1. Ba2Fe(BO3)2 (P-1), at 300 K: r2SCAN+U κL along a 2.8 W/mK, phonon thermal conductivity along b 2.5 W/mK, lattice part of the thermal conductivity along c 1.8 W/mK
2. Li2WO4 (R-3), at 300 K: r2SCAN κL along a 3.0 W/mK, phonon thermal conductivity along b 3.0 W/mK, lattice part of the thermal conductivity along c 4.1 W/mK
3. TbMnO3 (Pnma), at 300 K: r2SCAN+U κL along a 5.2 W/mK, phonon thermal conductivity along b 6.9 W/mK, lattice part of the thermal conductivity along c 5.8 W/mK
4. La3MgAlSe7 (P6_3), at 300 K: r2SCAN+rVV10 κ_lat 1.5 W/mK, isotopically pure lattice thermal conductivity 1.5 W/mK, κL at 100 nm grain size 1.1 W/mK, phononic thermal diffusivity 0.97 mm²/s, constant-volume heat capacity 1.52 MJ/(m³ K), heat-capacity-weighted anharmonic linewidth-to-frequency ratio in percent 1.8